compound	symmetry	case	functional	remark	highest optical phonon frequency at Γ [cm⁻¹]
W₂Co₃Al	Cmmm, orthorhombic	-1.2% biaxial strain in the (001) plane	EAM (force field)	doubtful: it relaxed to a cell whose proportions differ from the given one's by over 8%; without LO-TO splitting	316
AlBN₂	R3m, rhombohedral	-0.75% uniaxial strain along [0001]	DFT (r2SCAN)	without LO-TO splitting	1179